First-principles data

Formula	Space group	Case	Method	Remark	Result
triclinic Pt2Au19Cu14	P-1	middle pair	SOGGA	doubtful: it includes the strain energy of another functional's geometry	binding energy E_b of the defect pair (negative for attraction) 0.047 eV
tetragonal MgLa5Sc2	I4mm	In substituting for Mg (In_Mg), 1 in 4	rev-vdW-DF2	doubtful: it includes the strain energy of another functional's geometry	ΔE_sub -0.7 eV